amorphous InGaZnO_x (In/Ga/Zn molar ratio 1/3/2), Ga atom (bonded to 4 O; 2.53 Å from the defect) at an O vacancy (charge +2; the missing O was bonded to 1 In, 1 Ga and 1 Zn; nearest metals In at 2.2 Å, Ga at 2.5 Å, Zn at 2.7 Å, Zn at 3.0 Å and Ga at 3.8 Å)
functional: DFT (r2SCAN)
remark: such values missed their lab check; a learned potential made the glass; includes a lasting rearrangement of the glass; the sign means little, as η is near 1
quadrupole coupling C_Q of ⁷¹Ga: 19.1 MHz
field-gradient asymmetry η: 0.96

low-density a-InGaZnO4 model with ρ = 5.53 g·cm⁻³, Ga atom (bonded to 4 O at 1.82 to 1.86 Å), defect-free, quenched sample 2
functional: DFT (r2SCAN)
remark: such values missed their lab check; a learned potential made the glass; the sign means little, as η is near 1
quadrupole coupling C_Q of ⁷¹Ga: -12.5 MHz
field-gradient asymmetry η: 0.98

amorphous InGaZnO_x (In/Ga/Zn molar ratio 4/2/3), Ga atom (bonded to 5 O; 3.75 Å from the defect) at an O vacancy holding one H (charge -1; as H on metal; the missing O was bonded to 3 In and 1 Zn; nearest metals In at 1.9 Å, In at 2.2 Å, In at 2.2 Å, In at 2.4 Å and Zn at 2.9 Å)
functional: LAK on r2SCAN geometries
remark: such values missed their lab check; a learned potential made the glass; it may ionize in a larger cell; metals trap two of the electrons, and in HSE06 such forms are almost never as stable as charge +1
quadrupole coupling C_Q of ⁷¹Ga: 22.3 MHz

a-GaZnO (Ga:Zn = 5:1), Ga atom (bonded to 4 O at 1.85 to 1.97 Å) (the lower in coupling of 2 such), defect-free, quenched sample 2
functional: DFT (r2SCAN)
remark: such values missed their lab check; a learned potential made the glass
quadrupole coupling C_Q of ⁷¹Ga: -24.0 MHz
field-gradient asymmetry η: 0.72

Ga2O3 with an amorphous structure, Ga atom (bonded to 4 O; 3.50 Å from the defect) at interstitial H (charge +1; as a hydroxyl; nearest metals Ga at 2.4 Å, Ga at 2.4 Å, Ga at 2.7 Å, Ga at 2.7 Å and Ga at 2.7 Å)
functional: HSE06 on r2SCAN geometries
remark: such values missed their lab check; a learned potential made the glass
quadrupole coupling C_Q of ⁷¹Ga: -20.8 MHz